DFT results

r²SCAN gives the Al_Mg–Li_Mg center in magnesium oxide (in the q = 0 charge state) (remark: such values missed their lab check, which had only other elements) an initial-state Mg 2p binding-energy shift from the perfect crystal (mean over 3 atoms 3.9 Å from the defect's centre) of -0.15 eV and an initial-state Mg 2p binding-energy shift from the perfect crystal (one atom 4.4 Å from the defect's centre) of -0.13 eV.
B2GP-PLYP-D3(BJ)//ωB97X-D3(BJ) gives the gas-phase dissociative ionization e⁻ + ScCp2(SiH3) → ScCp(SiH3)⁺ + Cp + 2 e⁻ (remark: not checked against measurements) a thermochemical threshold energy at 0 K of 10.69 eV.
transition-state theory on RPBE with r2SCAN+rVV10's prefactor gives a single silver adatom on iridium (111) subjected to 1.5% in-plane biaxial compression (remark: not checked against measurements) a rate per path of hopping in the easiest direction (25 °C) of 5.9e+10 s⁻¹.
r²SCAN gives hexagonal palladium silicide (P-62m, No. 189) (Fe2P structure, sheared on the (01-10) plane in the [0001] direction, all other stresses zero) (remark: this method missed its lab check; in r2SCAN an instability sets in before the peak) an ideal shear strength (first peak of the true stress) of 12.9 GPa and a ratio of the ideal strength to the shear modulus of 0.125.
HSE06 ΔSCF on r2SCAN+rVV10 geometries gives a C atom (bonded to 3 H and N; one of 8 alike) of intact adsorbed Hf(NMe2)4 on bare 4H-SiC(11-20) (coverage 0.93 per nm²) (remark: not checked against measurements; partly dissociated, with a bond stretched by over 18%) a core-level C 1s binding-energy shift (relative to C bonded to 3 H and N in gaseous Hf(NMe2)4, a mean over 8 such atoms) of 0.62 eV.
HSE06-D3(BJ)//r2SCAN+rVV10 gives the reaction O-H* + SiH2Cl2 → O-SiH2Cl* + HCl (first ligand exchange) on hydroxylated β-Ga2O3 (010) with 5.8 on-top OH/nm² and 5.8 bridging OH/nm² (A_cell = 1.37 nm²) (remark: not checked against measurements; includes a rearrangement of the surface; other bonds change too) an adsorption energy before reaction (negative if bound) of -1.06 eV.
HISS gives a V_O–F complex near the SiO2/polar Al0.25Ga0.75N interface (1.0 Å inside a-SiO2, from interface 1, the metal face (0001) of Al0.25Ga0.75N against SiO2) (remark: one site in one model; not checked against measurements) a binding energy (positive if bound) relative to a free F atom (charge +1 before and after) of 7.44 eV, a binding energy (positive if bound) relative to a free F atom (charge 0 before and after) of 5.55 eV and a binding energy (positive if bound) relative to a free F atom (Fermi level at the CBM of Al0.25Ga0.75N) of 6.15 eV.
ωB97M-V/SMD//B3LYP-D4 predicts that the second transition structure for hydrolytic Si-N bond cleavage by aqueous H3O⁺ in the SiF3-N(SiH3)2 cluster model of silicon nitride (6 further explicit waters, etchant at 1 mol/L, associative path; at this point: H transfer) has a Si-N Wiberg bond order (bond to the leaving group) of 0.76, an intrinsic atomic orbital charge on the central Si of 1.95 e and an intrinsic atomic orbital charge on the leaving N of -1.32 e.
harmonic transition-state theory on RPBE//rev-vdW-DF2 predicts that the reaction CH3O* → CH3* + O* on Mo/Si-terminated tetragonal MoSi2(110) has a log10 of the forward rate constant in s⁻¹ (200 °C) of -1.8, a log10 of the forward rate constant in s⁻¹ (300 °C) of 0.7, a log10 of the forward rate constant in s⁻¹ (400 °C) of 2.5 and a log10 of the backward rate constant in s⁻¹ (300 °C, per site at unit coverages) of -3.7.
B3LYP-D4/C-PCM gives the second transition state in the aqueous oxidation of the Si-Si bond of SiF3-Si(GeH3)3 (a cluster model of SiGe) by H2O2 (3 further explicit waters, etchant at 1 mol/L, multistep oxidation; at this point: 2 Si-O bonds form, Si-Si breaks, O-O breaks and H transfer) a Si-Si distance (bond to the leaving group) of 2.449 Å, a magnitude of the imaginary frequency of 476 cm-1, a Si-O distance (forming bond) of 2.877 Å and an angle between the forming bond and the bond to the leaving group of 101 degrees.
ωB97X-D3(BJ) predicts that the product complex of the gas-phase protolysis TaCp(CO)4 + HBr → TaBr(CO)4 + CpH (in the singlet electronic state) has a Ta-C distance (bond that the reaction breaks) of 2.31 Å, a Ta-C Mayer bond order (bond that the reaction breaks) of 2.41, a H-Br distance (bond that the reaction breaks) of 2.87 Å, a H-Br Mayer bond order (bond that the reaction breaks) of 0.00, a Ta-Br distance (bond that the reaction forms) of 2.68 Å and a Ta-Br Mayer bond order (bond that the reaction forms) of 0.78.
HSE06 predicts that Ge on Al's site next to Zn on Al's site in alpha-Al2O3 (R-3c) (charge +1, spin 1/2, about C1 symmetry, nucleus: O with 3 Al at 1.87 to 1.94 Å and 1 Zn at 2.08 Å, 2.58 Å from the atom with the most spin) has an isotropic ¹⁷O hyperfine coupling a of -28.7 MHz, an axial ¹⁷O hyperfine coupling b (A∥ = a + 2b) of -35.6 MHz, a quadrupole coupling eQVzz/h of ¹⁷O of -3.87 MHz, a field-gradient asymmetry η of 0.82, a net spin on the atom (in its Voronoi cell) of 0.211 electrons and a net s spin on the atom (in its PAW sphere) of 0.005 electrons.
harmonic transition-state theory on rev-vdW-DF2 predicts that the reaction Rh(hfac)(CO)2* + O* → Rh(CO)2* + CF3C(O)2CHC(CF3)O* on Rh(111) (hfac: hexafluoroacetylacetonate) (remark: this method missed its lab check on barriers; a ligand is bound by another atom than usual; the saddle is only one stage's, and another may be higher; DFT didn't follow the whole path) has a log10 of the backward rate constant in s⁻¹ (300 °C, per site at unit coverages) of 9.7.
r²SCAN gives an O atom (bonded to 2 In and 1 Ga; 2.92 Å from the defect) at an O vacancy (charge 0; the missing O was bonded to 1 In, 2 Ga and 1 Zn; nearest metals In at 1.6 Å, Ga at 1.7 Å, Ga at 2.3 Å, Zn at 2.8 Å and Ga at 3.4 Å) in a-In–Ga–Zn–O with cation ratio In:Ga:Zn = 2:3:1 (remark: such values missed their lab check; a learned potential made the glass) a quadrupole coupling C_Q of ¹⁷O of 4.29 MHz and a field-gradient asymmetry η of 0.74.
PBE0-D3(BJ)//ωB97X-D3(BJ) predicts that the gas-phase ion-pair formation e⁻ + Ti(CH2tBu)Cl3 → TiCl3⁻ + CH2tBu⁺ (rearranged) + e⁻ (remark: not checked against measurements) has a thermochemical threshold energy at 0 K of 6.47 eV.
HSE06 gives interstitial-type H defect near the boundary of non-crystalline La2O3 on non-crystalline SiO2 (at a depth of 1.6 Å in amorphous La2O3 from interface 1, bonded to 1 La + 1 O for q = +1 and to 3 La for q = -1) (remark: one site in one model; one charge is only metastable; the H stays a proton, with its electrons on the stack's own atoms; its depth differs with its charge; this method missed its lab check; includes rebonding) a vertical level above valence band of amorphous La2O3 (charge 0 to +1) of 2.85 eV, a relaxation energy after the vertical transition (charge 0 to +1) of 2.07 eV and a mass-weighted displacement ΔQ between the charge states (+1/0) of 19.1 amu^½ Å.